Compound, Symmetry, Case, Theory, "ω_E (stiffest axis, all other atoms clamped) [cm-1]", Single-atom vibrational frequency along the axis of intermediate stiffness with all other atoms frozen [cm-1], Lowest vibrational wavenumber from the single-atom partial Hessian (all other atoms frozen) [cm-1]
monoclinic HfO2, P2_1/c, "calcium–nitrogen defect pair (Ca_Hf–N_O), charge +1, at a 3-fold site of O, C1 symmetry, atom: the defect's N, with 1 O, 2 Hf and 1 Ca as neighbours", r2SCAN, 1032, 404, 291